tetragonal Ti3Au4 (space group I4/mmm) | DFT (r2SCAN) | density: 13.12 g/cm³ | energy above competing phases: 8 meV/atom | cohesive energy: 4.41 eV/atom | states at Fermi level: 0.48 per eV per atom
LaTh3N4 (space group Cmmm) | DFT (r2SCAN) | density: 10.53 g/cm³ | energy above competing phases: 8 meV/atom | cohesive energy: 6.82 eV/atom | states at Fermi level: 0.38 per eV per atom
MgCd3Te4 (space group P-43m) | r²SCAN+rVV10 | density: 5.28 g/cm³ | energy above competing phases: 2 meV/atom | cohesive energy: 2.62 eV/atom
3R-TaS2 | r²SCAN+rVV10 | density: 6.90 g/cm³ | energy above competing phases: -11 meV/atom | states at Fermi level: 0.59 per eV per atom; vs measured: TaS2 (hexagonal): density 6.86 g/cm³ (298 K)
Ba2Ta2O7 (space group Cmcm) | r²SCAN+rVV10 | density: 7.77 g/cm³ | energy above competing phases: 20 meV/atom | cohesive energy: 7.08 eV/atom
monoclinic LiBS3 (space group P2_1/c) | r²SCAN+rVV10 | density: 2.10 g/cm³ | energy above competing phases: 67 meV/atom | cohesive energy: 4.13 eV/atom
rhombohedral CaCu3S3 (space group R-3) | DFT (r2SCAN) | density: 4.34 g/cm³ | energy above competing phases: 33 meV/atom | cohesive energy: 4.09 eV/atom | states at Fermi level: 0.60 per eV per atom
Mg5ZnN4 (space group Pmmn) | DFT (r2SCAN) | density: 3.32 g/cm³ | energy above competing phases: 98 meV/atom | cohesive energy: 3.62 eV/atom
hexagonal RbAg3Al2 (space group P6/mmm) | DFT (r2SCAN) | density: 5.84 g/cm³ | energy above competing phases: 131 meV/atom | cohesive energy: 2.72 eV/atom | states at Fermi level: 0.35 per eV per atom
Zn2TeS (space group Cm) | DFT (r2SCAN) | density: 5.08 g/cm³ | energy above competing phases: 50 meV/atom | cohesive energy: 2.76 eV/atom
trigonal Sr3Pd2Zn2P4 (space group P-3m1) | DFT (r2SCAN) | density: 5.16 g/cm³ | energy above competing phases: 1 meV/atom | cohesive energy: 3.72 eV/atom | states at Fermi level: 0.22 per eV per atom
Co7Pd (space group Fm-3m) | DFT (r2SCAN) | density: 9.40 g/cm³ | energy above competing phases: 62 meV/atom | cohesive energy: 4.59 eV/atom | states at Fermi level: 0.78 per eV per atom